Q: What does HSE06+D3 give for GaAgP2SeS5 (space group P1, No. 1)?
A: The electron band mass is 0.35 mₑ.

Q: What does GLLB-SC give for NaS (space group Cmce, No. 64) (shear strain of +1.5% between the [100] and [010] directions)?
A: The electron band mass is 0.83 mₑ.

Q: What does r2SCAN+D3(BJ) give for P4SO7 (space group P-1, No. 2)?
A: The electron band mass is 1.45 mₑ.

Q: What does GGA-PBEsol give for Cd5ZnS2Te4 (space group Cm) (+3% biaxial strain in the (001) plane)?
A: The electron band mass is 0.06 mₑ.

Task: estimate the r²SCAN result for MgZn5S6 (space group C222) (-3% uniaxial strain along [001]).
Answer: electron band mass 0.21 mₑ

Q: What does r²SCAN give for high-pressure clinoenstatite (MgSiO3) (space group C2/c)?
A: The electron band mass is 0.42 mₑ.

Task: estimate the MVS result for triclinic tetrathiafulvalene (C6H4S4) (remark: doubtful).
Answer: electron band mass 3.33 mₑ

Q: What does GGA-PBEsol give for orthorhombic Ta3N5 (+1% biaxial strain in (100), no Poisson relaxation)?
A: The electron band mass is 0.40 mₑ.

Q: What does vdW-DF2 give for C10H4Cl2N4S4 (space group P21/c) (remark: doubtful)?
A: The electron band mass is 0.92 mₑ.

Task: estimate the r²SCAN result for Mg7S5Se2 (space group R-3m, No. 166) (biaxially strained by -0.8% in the (0001) plane).
Answer: electron band mass 0.34 mₑ

Q: What does HISS give for CrCdSi4O10 (space group P4/ncc, No. 130)?
A: The electron band mass is 0.55 mₑ.

Task: estimate the r2SCAN+rVV10 result for C9H5N (space group P-1, No. 2) (+3% biaxial strain in (010), no Poisson relaxation).
Answer: electron band mass 2.31 mₑ